crystal	space group	system	functional	result
Fm-3m CaS(100) on Cmc21 SrBi2Ta2O9(100)	-	-	r2SCAN+rVV10 with HSE06 band edges	valence offset (film less substrate) 1.53 eV; conduction offset (film less substrate) 1.19 eV
Fm-3m LiF(100) on F-43m SiC(100)	-	-	r2SCAN+rVV10 with HSE06 band edges	valence offset (film less substrate) -5.97 eV; conduction offset (film less substrate) 3.65 eV
Hf4Ga2N	P4/mmm	(1 1 1) facet	r2SCAN meta-GGA	surface energy 1.7 J/m2
WS2 (0001) (P6_3/mmc) covered by AlF3 (0001) (R-3c)	-	-	r2SCAN+rVV10 with HSE06 band edges	valence offset (film less substrate) -7.97 eV; conduction offset (film less substrate) 1.27 eV
CuI (110) (F-43m) covered by BaF2 (110) (Fm-3m)	-	-	r2SCAN+rVV10 with HSE06 band edges	valence offset (film less substrate) -4.57 eV; conduction offset (film less substrate) 1.71 eV
Ta6C2N	P-31m	-	r2SCAN meta-GGA	volume 14 Å³/atom
Si1−xGex (x = 0.875)/Si1−xSnx (x = 0.03125) heterostructure on a (001) Si substrate	-	-	HSE06 with spin–orbit coupling	electron barrier from the first layer into the second -0.343 eV; hole barrier from the first layer into the second 0.780 eV; calculated first layer's gap 0.534 eV; calculated second layer's gap 0.971 eV
P42/mnm MgF2(101) on Pnma LaGaO3(110), fit 3	-	-	r2SCAN+rVV10 with HSE06 band edges	valence offset (film less substrate) -2.24 eV; conduction offset (film less substrate) 1.88 eV